First-principles data

r2SCAN on HSE06 geometries gives a defect pair of a Sc atom occupying a Ti lattice site and a Na atom occupying a Sr lattice site in tetragonal O3SrTi (space group I4/mcm) (charge -1, spin 1/2, about C1 symmetry, nucleus: Na with 9 O at 2.52 to 2.89 Å, part of the defect, 2.74 Å from the atom with the most spin) (remark: this charge is never the stable one; some of the distortion may be the host's own) a ²³Na NQCC of 0.71 MHz and a ∫(ρ↑ − ρ↓) dV over the atom's Voronoi cell of -0.002 electrons.